Calculated properties

Formula	Space group	Method	net magnetic moment μ [μB per atom]
Mo₂Nb₃O₁₄Rb	Imm2	HSE06	0.00
Bi₃S₆Sb	Pc	r2SCAN+rVV10	0.00
vanadium monoxide	C2/m	r2SCAN	0.00
In4SnS4	Pa-3	HSEsol	0.00